First-principles data

[r2SCAN+U] VMnSbO6(001) surface [Pbcn], outermost layer O, subsurface O and O, from the bulk band edges: electron affinity = 5.07 eV
[r2SCAN+rVV10] trigonal Te [P3121], (11-20) surface, ending in 2 Te over Te, from the bulk band edges: electron affinity = 4.35 eV; vs expt.: Te (P3121): electron affinity = 4.6 eV
[HSE06] CoSnB2O6(01-12) surface [R-3], outermost layer half a plane of B2O2, subsurface 2 O, from the bulk band edges: electron affinity = 3.84 eV
[HSE06] GaInAsP(01-18) surface [R3m], outermost layer InP, subsurface GaAs, from the bulk band edges: electron affinity = 4.25 eV
[HSE06] C18H16CdN14O2(10-1) surface [P-1], outermost layer 2 H, subsurface C, from the bulk band edges: electron affinity = 2.33 eV
[r2SCAN+rVV10] ReCs2O3Cl3(100) surface [Pnma], outermost layer Cs, subsurface O, from the bulk band edges: electron affinity = 3.63 eV
[HSE06] Ti3Pt4Bi2Sb2 [I-42m], (101) surface, ending in half a plane of Bi over Pt, from the bulk band edges: electron affinity = 3.64 eV
[r2SCAN] wolframite-type scandium niobate(010) surface, outermost layer 2 O, subsurface Sc, from the bulk band edges: electron affinity = 3.31 eV
[r2SCAN] red lead(100) surface [Pbam], outermost layer 2 O, subsurface 3 Pb, from the bulk band edges: electron affinity = 4.80 eV
[HSE06] Sr3(BO3)As [P63/mmc], (0001) surface, ending in half a plane of As over Sr, from the bulk band edges: electron affinity = 3.10 eV
[HSE06] β-Cu2P2O7 [C2/m], (001) surface, ending in half a plane of Cu over 2 O, from the bulk band edges: electron affinity = 4.08 eV
[HSE06] GaBe2CuS4(110) surface [I-42m], outermost layer Be2S2, subsurface CuGaS2, from the bulk band edges: electron affinity = 3.09 eV
[r2SCAN] tetragonal yttrium oxyfluoride(101) surface [P4/nmm], outermost layer OF, subsurface Y, from the bulk band edges: electron affinity = 0.84 eV
[r2SCAN] AuAsO4(10-1) surface [C2/c], outermost layer O, subsurface O and AuAs, from the bulk band edges: electron affinity = 6.11 eV
[HSE06] InNi2Zr2Sb(001) surface [I-42d], outermost layer Zr2InSb, subsurface 2 Ni, from the bulk band edges: electron affinity = 3.90 eV
[r2SCAN] AlYGeO5(201) surface [Pbam], outermost layer O, subsurface O, from the bulk band edges: electron affinity = 2.20 eV
[HSE06] Mg2NF(001) surface [I4_1/amd], outermost layer Mg, subsurface NF, from the bulk band edges: electron affinity = 1.12 eV
[r2SCAN+rVV10] CrH16C8O2Br2(001) surface [P-1], outermost layer half a plane of H, subsurface half a plane of H and C, from the bulk band edges: electron affinity = 1.54 eV
[HSE06] W2CuNdO8(-111) surface [P-1], outermost layer O, subsurface O and O, from the bulk band edges (remark: 4f levels left out): electron affinity = 3.57 eV
[HSE06] InAgTeSe(11-1) surface [Cc], outermost layer Se, subsurface In, from the bulk band edges: electron affinity = 4.81 eV
[r2SCAN] UNa2TeO7(110) surface [Ama2], outermost layer O, subsurface O and O, from the bulk band edges: electron affinity = 4.76 eV
[HSE06] Sn2Mg2AsP3(001) surface [C2], outermost layer half a plane of As, subsurface Mg, from the bulk band edges: electron affinity = 3.17 eV
[HSE06] SnMgP2(110) surface [I-42d], outermost layer SnMgP2, subsurface SnMgP2, from the bulk band edges: electron affinity = 3.75 eV
[r2SCAN] orthorhombic beryllium silicon nitride(010) surface, outermost layer BeSiN2, subsurface BeSiN2, from the bulk band edges: electron affinity = 1.25 eV